First-principles data

Crystal, Case, Method, Remark, "Lowest single-hop migration barrier of F, charge +1 [eV]"
F_O defect in amorphous Ga₂O₃, mean over 8 sites with 2 Ga around the defect's anion, HSE06, a learned potential made the glass; not checked against measurements; a lower hop is often missed; one hop doesn't show how mobile it is, 1.61